First-principles data

Calculations on an ordered monolayer of the thiol C12H26S (R-SH → RS* + ½ H2, R = dodecyl) on unmodified gold (111) (molecular coverage 3.92 nm⁻², 2 per periodic cell) with r²SCAN+rVV10 on rev-vdW-DF2 geometries (remark: this kind of calculation missed its lab check; without the metal adatoms that real thiolates bind; such changes were mostly too negative; without the herringbone reconstruction) yield a work-function modification Δϕ due to the coating of -1.33 eV.

Calculations on the gas-phase reaction GeCl2(NH3) → GeCl2 + NH3 with r²SCAN-D4//PBE0-D3(BJ) (remark: not checked against measurements) yield a bond-breaking enthalpy at 298 K of 88.7 kJ/mol.

With DD-PBE0 on HSE06 geometries, we obtain for the complex formed by a native O interstitial and a native O interstitial in HfZrO₄ (space group Pc) (polar orthorhombic phase, Hf and Zr in alternate (001) planes, charge -1, spin 1/2, about C1 symmetry, nucleus: O with 1 O at 2.01 Å, 2 Zr at 2.06 to 2.10 Å and 1 Hf at 2.31 Å, part of the defect, 2.01 Å from the atom with the most spin) (remark: this charge is never the stable one) an isotropic ¹⁷O HFCC of -80.9 MHz, an electron–nuclear dipolar coupling constant T for ¹⁷O (A∥ = A_iso + 2T) of -61.0 MHz, an eQV_zz/h at the ¹⁷O nucleus of -6.00 MHz and a spin density integrated over the atom's Voronoi cell of 0.371 electrons.

Calculations on RhSi (space group P2₁3) (0.2 at% Si above stoichiometry) with RPBE + transition-state theory with r²SCAN vibrations (remark: the same calculation in r2SCAN missed its lab check on diffusion in compounds; a lower path may exist) yield an E_a of the net-transport (non-tracer) diffusivity of Rh at 300 °C of 2.55 eV, a log10 of the mass-transport (non-tracer) diffusion coefficient of Rh in cm²/s at 100 °C of -36.7, a log10 of the mass-transport (non-tracer) diffusion coefficient of Rh in cm²/s at 300 °C of -24.7 and a log10 of the mass-transport (non-tracer) diffusion coefficient of Rh in cm²/s at 400 °C of -21.3.

With transition-state theory on r²SCAN+rVV10, we obtain for the reaction SiH4(g) → SiH3* + H* (dissociative adsorption; SiH3 goes to the In adatom and H to the In rest atom) at an adatom and the nearest rest atom (bare In and bare In) on clean InN(0001)-(2×2) with In adatoms (A = 1.30 nm² per surface cell) (remark: this method missed its lab check on barriers; other bonds change too) a base-10 logarithm of the per-site rate (s⁻¹, per free site) of barrier crossing from the gas at 1 Torr and 400 °C of 3.8, a base-10 logarithm of the per-site rate (s⁻¹, per free site) of barrier crossing from the gas at 1 Torr and 550 °C of 3.6, a base-10 logarithm of the per-site rate (s⁻¹, per free site) of barrier crossing from the gas at 1 Torr and 700 °C of 3.4, a log10 of the rate constant in s⁻¹ from the adsorbed state at 400 °C of 9.7, a log10 of the rate constant in s⁻¹ from the adsorbed state at 550 °C of 9.9 and a log10 of the rate constant in s⁻¹ from the adsorbed state at 700 °C of 10.0.

With rev-vdW-DF2, we obtain for MeSH adsorbed on bare Rh(111) (1.01 intact molecules per nm²) (remark: the same calculation in r2SCAN+rVV10 missed its lab check; at best metastable, as a reacted form is lower in r2SCAN+rVV10) an adsorption energy, negative when adsorption is favourable of -1.46 eV.

Calculations on polar orthorhombic (Pca21) ZrO2 with Y on 12.5% of the cation sites and Mo on 6.25% of the cation sites (stress-free, one quasi-random Zr26Y4Mo2O64 cell) with HSE yield a ⟨ε^S⟩, static relative permittivity of 27.0, an ε_aa(0) at fixed strain, a being the long axis of 20.9, a static dielectric tensor component ε_22 at constant strain of 29.0 and a static dielectric constant parallel to the polarization axis c at constant strain of 31.2.

Calculations on bis(acetylacetonato)dioxomolybdenum adsorbed on hydroxylated m-ZrO₂(1̄11), bridging OH coverage 4.5 nm⁻² (A = 1.33 nm² per cell) with r²SCAN+rVV10 (remark: not checked against measurements; includes a rearrangement of the surface) yield a molecular adsorption energy, E(surface + molecule) − E(surface) − E(molecule) of -2.19 eV.